First-principles data

PET-OMat-S (machine-learned potential) gives TiWRu₃CoNi₂ (P4̄m2, #115) a mixing energy relative to TiWRu₃Co₃ and TiWRu₃Ni₃ in the P4̄m2 structure of -5.252 meV/atom.